[PET-OMAD-S (machine-learned potential)] AgCuZn2 (P4/mmm): bulk modulus = 114 GPa
[PET-MAD-S 1.6 (machine-learned potential)] CuGa3P2Te2 (P-4m2): bulk modulus = 63 GPa
[PET-MAD-S 1.6 (machine-learned potential)] Ba2Cd2Au4LiZn (C222): bulk modulus = 54 GPa
[GGA-PBEsol] Zr4IrGa (I422): bulk modulus = 136 GPa
[r²SCAN] Sr8RuRh3 (Pm-3m): bulk modulus = 34 GPa
[GGA-PBEsol] Cu2ZnCl4 (I-42m): bulk modulus = 24 GPa
[GGA-PBEsol] GeTi3O8 (P2/m): bulk modulus = 227 GPa
[GGA-PBEsol] InGa3Al2P4As2 (Cm): bulk modulus = 76 GPa
[PET-OMat-S (machine-learned potential)] Sc2AgSn (Fm-3m): bulk modulus = 75 GPa
[GGA-PBEsol] Cu2GaZn3 (P-4m2): bulk modulus = 94 GPa
[GGA-PBEsol] CoRh3Fe2Ga2 (Fmmm): bulk modulus = 214 GPa
[MACE-MPA-0+D3(BJ) (machine-learned potential)] Cs2KIrO6 (Fm-3m): bulk modulus = 46 GPa